Simulation summary

PbSnSe$_{2}$ in No. 166 was studied in DFT (PBEsol), where its atomic volume equals 27 Å³ per atom.
Within PET-MAD-S 1.6 (machine-learned potential), Cu$_{3}$Au$_{5}$In in No. 8 is found to have an atomic volume of 16 Å³ per atom.
Within HSE06 hybrid DFT, CaPb2SnTe3S in Pm is found to have an atomic volume of 32 Å³ per atom.
PdZrWSe$_{6}$ in No. 8 was studied in rVV10, where its atomic volume equals 23 Å³ per atom.
La$_{3}$Pt$_{2}$NiSn$_{3}$ in No. 189 was studied in PET-OMat-S (machine-learned potential), where its atomic volume equals 24 Å³ per atom.
Hf$_{4}$FeNiAs$_{2}$ in No. 6 was studied in PET-OMat-S (machine-learned potential), where its atomic volume equals 17 Å³ per atom.
InGa$_{5}$P$_{2}$As$_{4}$ in No. 6 was studied in GFN1-xTB (tight binding), where its atomic volume equals 24 Å³ per atom.
Within HSEsol, ordered Mg$_{0.5}$Hg$_{0.25}$Zn$_{0.25}$Se$_{0.75}$S$_{0.25}$ in No. 8 is found to have an atomic volume of 25 Å³ per atom.
ordered ZnAl$_{1.5}$In$_{0.5}$SiN$_{4}$ in No. 5 was studied in DFT (PBEsol) (remark: doubtful: it relaxed to a cell whose proportions differ from the given one's by over 8%), where its atomic volume equals 11 Å³ per atom.
Within r2SCAN+SOC, Ga$_{13}$C$_{2}$ in No. 166 is found to have an atomic volume of 19 Å³ per atom.
Within r2SCAN meta-GGA, CuAg4Au3Al in Cm is found to have an atomic volume of 16 Å³ per atom.
Ca$_{4}$Au$_{5}$In in No. 123 was studied in PET-MAD-S 1.6 (machine-learned potential), where its atomic volume equals 23 Å³ per atom.
MgZrCo$_{2}$ in No. 225 was studied in DFT (PBEsol), where its atomic volume equals 14 Å³ per atom.
Within r2SCAN meta-GGA, ordered Rb$_{3.5}$K$_{0.5}$HClBr$_{2}$ in No. 8 is found to have an atomic volume of 37 Å³ per atom.
CsRbOsO$_{4}$ in No. 82 was studied in OFR2, where its atomic volume equals 26 Å³ per atom.
ordered Mg$_{0.4}$Cd$_{0.6}$Se$_{0.4}$Te$_{0.6}$ in No. 22 was studied in r2SCAN meta-GGA, where its atomic volume equals 32 Å³ per atom.